Computed values

## copper beryllium gallium telluride (CuBe2GaTe4) (I-42m), (111)-oriented surface
DFT-r2SCAN results
remark: may be polar
specific surface energy: 0.54 J m-2

## sodium niobium oxide (NaNbO2) (P63/mmc), (0001)-oriented surface
r²SCAN+rVV10 results
remark: may be polar
specific surface energy: 2.10 J m-2

## monoclinic hafnium oxide, (111)-oriented surface
DFT-r2SCAN results
specific surface energy: 1.47 J m-2

## titanium triselenide (P21/m), (201)-oriented surface
r²SCAN+rVV10 results
specific surface energy: 0.33 J m-2

## Ti2MoB2 (P4/mbm), (101) surface
DFT-r2SCAN results
specific surface energy: 3.13 J m-2

## Sr8P5F (P1), (1-10) surface
r²SCAN+rVV10 results
remark: may be polar
specific surface energy: 0.71 J m-2

## Ti3SnO (Pm-3m), (100) surface
DFT-r2SCAN results
specific surface energy: 1.32 J m-2

## Fe10OF19 (Amm2), (001) surface
r²SCAN+U+rVV10 results
specific surface energy: 0.81 J m-2

## Sc4Ni3Ru (P4/mmm), (001) surface, no spin
DFT-r2SCAN results
specific surface energy: 1.77 J m-2

## manganese cobalt germanide (Mn5Co6Ge) (P-3m1), (01-12)-oriented surface
DFT-r2SCAN results
specific surface energy: 2.49 J m-2

## lead titanium oxide (Pb5Ti5O14) (P1), (10-2)-oriented surface
DFT-PBEsol results
remark: perhaps lowered by a distortion
specific surface energy: 0.81 J m-2

## Ca5GeLaN2Sb (Pmmm), (100)-oriented surface
DFT-r2SCAN results
specific surface energy: 0.96 J m-2

## face-centered cubic lead, (211)-oriented surface
r²SCAN+rVV10 results
specific surface energy: 0.51 J m-2
experiment: Pb (Fm-3m): mean surface energy = 0.56 J/m² (generally measured just below melting point)

## double perovskite barium magnesium tungstate (Fm-3m), (100)-oriented surface
DFT-PBEsol results
specific surface energy: 1.21 J m-2

## yttrium hafnium nitride (Y4HfN5) (I4/m), (001)-oriented surface
r²SCAN+rVV10 results
specific surface energy: 1.40 J m-2

## AgGeLa3S7 (P63), (10-11)-oriented surface
DFT-r2SCAN results
specific surface energy: 0.71 J m-2

## barium calcium antimonide (BaCaSb4) (Pm), (011)-oriented surface
r²SCAN+rVV10 results
specific surface energy: 0.58 J m-2

## Y2In intermetallic (Pnma), (100)-oriented surface
DFT-r2SCAN results
specific surface energy: 1.10 J m-2

## rubidium silver copper telluride (RbAg2CuTe2) (C2/m), (11-1)-oriented surface
r²SCAN+rVV10 results
specific surface energy: 0.45 J m-2

## scandium chromium carbide (ScCrC2) (P63/mmc), (0001)-oriented surface
DFT-r2SCAN results
specific surface energy: 2.61 J m-2

## LuAg4 intermetallic (I4/m), (231)-oriented surface
DFT-r2SCAN results
specific surface energy: 1.24 J m-2

## C2Hf4N (C2/m), (31-1)-oriented surface
DFT-r2SCAN results
specific surface energy: 2.25 J m-2

## MnFe14Si (Cmmm), (110) surface
DFT-r2SCAN results
specific surface energy: 2.44 J m-2

## Mg3SeTe2 (Cc), (22-1)-oriented surface
r²SCAN+rVV10 results
specific surface energy: 0.62 J m-2